Computed values

Within transition-state theory on r2SCAN+rVV10, the reaction O-H* + Ru(PhEt)(Et-chd) → O-Ru(PhEt)(Et-chd·H)* (Ru(PhEt)(Et-chd) = (1-ethyl-1,4-cyclohexadiene)(ethylbenzene)ruthenium) on (101) face of α-cristobalite (SiO2) bearing 4.9 single silanol groups per square nanometer (1.63 nm² cell, gas at 10 Pa) (remark: this method missed its lab check on sticking probabilities; a lower path may exist) is found to have a Arrhenius activation energy of the reaction from the adsorbed state (250 °C) of 1.00 eV, a log10 of the prefactor of the reaction from the adsorbed state in s⁻¹ (250 °C) of 12.5, a log10 of the rate constant of the reaction from the adsorbed state in s⁻¹ (250 °C) of 2.9, a log10 of the reverse rate constant in s⁻¹ (250 °C) of 7.9 and a log10 of the forward rate per site in s⁻¹, ignoring the reverse reaction (250 °C) of -3.2. The reaction HfCp(NMe2)3 → C11H22HfN3* + H* (by C-H scission; HfCp(NMe2)3 = (cyclopentadienyl)tris(dimethylamido)hafnium) at a full inhibitor layer of thiophene (bound by thiophene → C4H3S* + ½ H2; 4.7 per nm²) on bare Cu(111) (1.48 nm² cell, gas at 10 Pa) was studied in transition-state theory on rev-vdW-DF2//r2SCAN+rVV10 (remark: not checked against measurements; with estimated vibrations), where its Arrhenius activation energy of the reaction from the adsorbed state (250 °C) equals 1.91 eV, its log10 of the rate constant of the reaction from the adsorbed state in s⁻¹ (250 °C) equals -5.6 and its log10 of the reaction probability per collision (250 °C) equals -20.5. The reaction Ru(PhEt)(Et-chd) → Ru(PhEt)* + Et-chd (Ru(PhEt)(Et-chd) = (1-ethyl-1,4-cyclohexadiene)(ethylbenzene)ruthenium) on Si(100)-(2×1):Cl with one Cl per dimer atom (1.18 nm² cell, gas at 10 Pa) was studied in transition-state theory on rev-vdW-DF2//r2SCAN+rVV10 (remark: this method missed its lab check on sticking probabilities; a lower path may exist; a spin crossing wasn't calculated; an electron probably moves on adsorption; crowded by its periodic images), where its Arrhenius activation energy of the reaction from the adsorbed state (250 °C) equals 2.09 eV and its log10 of the rate constant of the reaction from the adsorbed state in s⁻¹ (250 °C) equals -6.2. Within transition-state theory on optB88-vdW//r2SCAN+rVV10, the reaction Ru(tmm)(CO)3 → Ru(tmm)(CO)2* + CO* (Ru(tmm)(CO)3 = tricarbonyl(trimethylenemethane)ruthenium) at a full inhibitor layer of (dimethylamino)dimethyl(octyl)silane (bound by SiMe2(nOct)(NMe2) → SiC12H28N* + ½ H2; 1.9 per nm²) on Ru (0001), bare (1.57 nm² cell, gas at 10 Pa) (remark: not checked against measurements; from a constrained structure, not a true saddle; the rate leaves out the wait in a deeper state, so may be far too fast; the top may be a constrained point on the way into the layer; with estimated vibrations) is found to have a Arrhenius activation energy of the reaction from the adsorbed state (250 °C) of 0.49 eV, a log10 of the rate constant of the reaction from the adsorbed state in s⁻¹ (250 °C) of 7.3, a log10 of the reverse rate constant in s⁻¹ (250 °C) of -4.9 and a log10 of the reaction probability per collision (250 °C) of -0.3. Within transition-state theory on ωB97M-V//r2SCAN+rVV10, the reaction C2H2N3* + H2O → triazole + OH* at a full inhibitor layer of 1,2,4-triazole (bound by triazole + NH2* → C2H2N3* + NH3; 3.4 per nm²) on amorphous Si3N4, surface groups: 4.3 NH2/nm² + 4.3 NH/nm² (1.16 nm² cell, gas at 10 Pa) (remark: r2SCAN+rVV10 missed its lab check on layers' densities and losses; a higher saddle may lie on the way; a lower path may exist; its edge-sharing tetrahedra may be unusually reactive; one patch of a glass that a learned potential made; the slab has a lower form) is found to have a Arrhenius activation energy of the reaction from the adsorbed state (250 °C) of 2.37 eV, a log10 of the rate constant of the reaction from the adsorbed state in s⁻¹ (250 °C) of -10.8, a log10 of the reverse rate constant in s⁻¹ (250 °C) of -16.2 and a log10 of the reaction probability per collision (250 °C) of -20.8. The reaction Ru(tmm)(CO)3 → Ru(tmm)(CO)2* + CO* (Ru(tmm)(CO)3 = tricarbonyl(trimethylenemethane)ruthenium) at a full inhibitor layer of 3-hexyne (bound by hexyne → C6H9* + ½ H2; 3.0 per nm²) on Pt (111), bare (1.67 nm² cell, gas at 10 Pa) was studied in transition-state theory on optB88-vdW//r2SCAN+rVV10 (remark: not checked against measurements; a higher saddle may lie on the way; a surface atom is drawn up, over an unknown barrier; an unconfirmed saddle; the inhibitors move aside, over an unknown barrier; with estimated vibrations), where its Arrhenius activation energy of the reaction from the adsorbed state (250 °C) equals 2.63 eV, its log10 of the rate constant of the reaction from the adsorbed state in s⁻¹ (250 °C) equals -13.6, its log10 of the reverse rate constant in s⁻¹ (250 °C) equals 4.0 and its log10 of the forward rate per site in s⁻¹, ignoring the reverse reaction (250 °C) equals -20.6. The reaction O-H* + LaCp3 → O-La(C5H5)2* + CpH (LaCp3 = tris(cyclopentadienyl)lanthanum) on amorphous HfO2 with 6.7 OH per nm² (1.19 nm² cell, gas at 10 Pa) was studied in transition-state theory on ωB97M-V//r2SCAN+rVV10 (remark: r2SCAN+rVV10 missed its lab check on sticking probabilities; one patch of a glass that a learned potential made), where its Arrhenius activation energy of the reaction from the adsorbed state (250 °C) equals 0.50 eV, its log10 of the rate constant of the reaction from the adsorbed state in s⁻¹ (250 °C) equals 7.8, its log10 of the reverse rate constant in s⁻¹ (250 °C) equals 5.0 and its log10 of the reaction probability per collision (250 °C) equals 0.0. The reaction Hf(NMe2)4 → C8H23HfN4* + H* (by C-H scission; Hf(NMe2)4 = tetrakis(dimethylamido)hafnium) at a full inhibitor layer of (dimethylamino)trimethylsilane (bound by SiMe3(NMe2) → SiC5H14N* + ½ H2; 2.0 per nm²) on bare Rh(111) (0.99 nm² cell, gas at 10 Pa) was studied in transition-state theory on rev-vdW-DF2//r2SCAN+rVV10 (remark: not checked against measurements; its electronic state is in doubt; r2SCAN+rVV10's magnetism here may be an artefact; with estimated vibrations), where its Arrhenius activation energy of the reaction from the adsorbed state (250 °C) equals 0.73 eV, its log10 of the rate constant of the reaction from the adsorbed state in s⁻¹ (250 °C) equals 1.5, its log10 of the reverse rate constant in s⁻¹ (250 °C) equals 9.2 and its log10 of the reaction probability per collision (250 °C) equals -10.4. The reaction [C4H9S]* + MoCl5 → Cl* + [C4H9S]MoCl4 at a full inhibitor layer of butanethiol (bound by BuSH → C4H9S* + H*; 4.4 per nm²) on clean NiSi(010) (Pnma setting, b the shortest axis) (1.13 nm² cell, gas at 10 Pa) was studied in transition-state theory on optB88-vdW//r2SCAN+rVV10 (remark: not checked against measurements; each molecule is taken to wait as the bound ion; from a constrained structure, not a true saddle; the adsorbed precursor is ionized, so this holds only at about one per cell; the products lie above the transition state; the slab has a lower form; with estimated vibrations), where its Arrhenius activation energy of the reaction from the adsorbed state (400 °C) equals 1.41 eV and its log10 of the rate constant of the reaction from the adsorbed state in s⁻¹ (400 °C) equals 2.0. The reaction [C4H10N]* + Mo(CO)6 → [C4H10N]Mo(CO)5* + CO at a full inhibitor layer of butylamine (bound by BuNH2 → C4H10N* + ½ H2; 5.6 per nm²) on clean TiN (100) facet (1.78 nm² cell, gas at 10 Pa) was studied in transition-state theory on r2SCAN+rVV10 (remark: not checked against measurements; from a constrained structure, not a true saddle; its electronic state is in doubt; with estimated vibrations), where its Arrhenius activation energy of the reaction from the adsorbed state (250 °C) equals 3.58 eV, its log10 of the prefactor of the reaction from the adsorbed state in s⁻¹ (250 °C) equals 10.6 and its log10 of the rate constant of the reaction from the adsorbed state in s⁻¹ (250 °C) equals -23.9. Within transition-state theory on optB88-vdW//r2SCAN+rVV10, the reaction SiH(NMe2)3 → Si(NMe2)3* + H* (SiH(NMe2)3 = tris(dimethylamino)silane) at a full inhibitor layer of aniline (bound by aniline → C6H6N* + ½ H2; 2.7 per nm²), less one molecule per cell, on bare W(110) (1.48 nm² cell, gas at 10 Pa) (remark: not checked against measurements; with estimated vibrations) is found to have a Arrhenius activation energy of the reaction from the adsorbed state (250 °C) of 0.63 eV, a log10 of the rate constant of the reaction from the adsorbed state in s⁻¹ (250 °C) of 4.2, a log10 of the reverse rate constant in s⁻¹ (250 °C) of 9.0 and a log10 of the reaction probability per collision (250 °C) of -3.8. Within transition-state theory on HSE06-D3(BJ)//r2SCAN+rVV10, the reaction Mo(NMe2)2(NMe2·H)* + H2 → MoH(NMe2)(NMe2·H)* + HNMe2 on amorphous Ta2O5 with 4.7 OH per nm², carrying the product of O-H* + Mo(NMe2)4 → O-Mo(NMe2)3* + HNMe2 (with further changes of bonds) (1.27 nm² cell, gas at 10 Pa) (remark: not checked against measurements; one patch of a glass that a learned potential made; the precursor's own reaction is doubtful; the slab has a lower form) is found to have a Arrhenius activation energy of the reaction from the adsorbed state (250 °C) of 1.09 eV, a log10 of the rate constant of the reaction from the adsorbed state in s⁻¹ (250 °C) of 0.6, a log10 of the reverse rate constant in s⁻¹ (250 °C) of 4.0, a Arrhenius activation energy of desorption of the gaseous product (250 °C) of 0.64 eV, a log10 of the rate constant of desorption of the gaseous product in s⁻¹ (250 °C) of 11.3 and a log10 of the reaction probability per collision (250 °C) of -12.1. Within transition-state theory on optB88-vdW//r2SCAN+rVV10, the reaction [C6H5FN]* + MoCl5 → Cl* + [C6H5FN]MoCl4 at a full inhibitor layer of FC6H4NH2 (bound by FC6H4NH2 + OH* → C6H5NF* + H2O; 3.6 per nm²) on a-Al2O3 with a surface OH coverage of 7.2 per nm² (1.11 nm² cell, gas at 10 Pa) (remark: not checked against measurements; from a constrained structure, not a true saddle; one patch of a glass that a learned potential made; the adsorbed precursor is ionized, so this holds only at about one per cell; the constraint may raise the top; the slab has a lower form; with estimated vibrations) is found to have a Arrhenius activation energy of the reaction from the adsorbed state (400 °C) of 1.53 eV and a log10 of the rate constant of the reaction from the adsorbed state in s⁻¹ (400 °C) of -1.1. The reaction O-H* + MoO2Cl2 → O-MoO2Cl* + HCl at a full inhibitor layer of butylphosphonic acid (bound by BuPO3H2 + OH* → PC4H10O3* + H2O; 1.4 per nm²) on model native oxide of W: a-WO3, 4.1 OH nm⁻² (1.46 nm² cell, gas at 10 Pa) was studied in transition-state theory on ωB97M-V//r2SCAN+rVV10 (remark: not checked against measurements; an unconfirmed saddle; one patch of a glass that a learned potential made; with estimated vibrations), where its Arrhenius activation energy of the reaction from the adsorbed state (400 °C) equals 0.55 eV, its log10 of the rate constant of the reaction from the adsorbed state in s⁻¹ (400 °C) equals 9.1, its log10 of the reverse rate constant in s⁻¹ (400 °C) equals 10.4 and its log10 of the reaction probability per collision (400 °C) equals -4.5. The reaction [C8H17O3P]H* + MoCl5 → [C8H17O3P]MoCl4* + HCl at a full inhibitor layer of octylphosphonic acid (bound by OctPO3H2 → PC8H18O3* + ½ H2; 5.9 per nm²), less one molecule per cell, on Mo (110), bare (1.54 nm² cell, gas at 10 Pa) was studied in transition-state theory on r2SCAN+rVV10 (remark: not checked against measurements; a higher saddle may lie on the way; each molecule is taken to wait as the bound ion; from a constrained structure, not a true saddle; the adsorbed precursor is ionized, so this holds only at about one per cell; the reference layer relaxed to a lower form; with estimated vibrations), where its Arrhenius activation energy of the reaction from the adsorbed state (400 °C) equals 1.01 eV, its log10 of the prefactor of the reaction from the adsorbed state in s⁻¹ (400 °C) equals 12.0 and its log10 of the rate constant of the reaction from the adsorbed state in s⁻¹ (400 °C) equals 4.5.